- PdGaO₂ (space group #166): r2SCAN interband contribution to ε2 at 0.5 eV 0.07, interband contribution to ε2 at 0.75 eV 3.0, interband contribution to ε2 at 1 eV 4.6, interband contribution to ε2 at 1.25 eV 4.0, interband contribution to ε2 at 1.5 eV 3.6, interband contribution to ε2 at 2 eV 3.6
- Zn₁₃Al₁₆ (space group #217): r2SCAN interband contribution to ε2 at 0.5 eV 315, interband contribution to ε2 at 0.75 eV 187, interband contribution to ε2 at 1 eV 124, interband contribution to ε2 at 1.25 eV 80, interband contribution to ε2 at 1.5 eV 54, interband contribution to ε2 at 2 eV 25
- Ag2BiSbSe4 (space group I-4m2): r2SCAN interband contribution to ε2 at 3 eV 17, interband contribution to ε2 at 5 eV 5.8
- Y2IrAgGa4 (space group Amm2): r2SCAN interband contribution to ε2 at 0.5 eV 38, interband contribution to ε2 at 0.75 eV 29, interband contribution to ε2 at 1 eV 26, interband contribution to ε2 at 1.25 eV 29, interband contribution to ε2 at 1.5 eV 24, interband contribution to ε2 at 2 eV 19